Simulation summary

| Compound | Space group | System | Functional | Remark | Orientationally averaged effective hole mass (harmonic average) [mₑ] |
|---|---|---|---|---|---|
| ScLu3H4O4Se4 | Cm | - | BEEF-vdW | doubtful | 0.742 |
| Li5NaTe2F2 | I4/mmm | - | r²SCAN | doubtful | 0.379 |
| ZrTeS4 | C2/m | two-dimensional structure, 1 monolayer | GLLB-SC | doubtful | 0.386 |
| IrRb4O4 | I4/m | - | HISS | not the ground state; doubtful | 5.747 |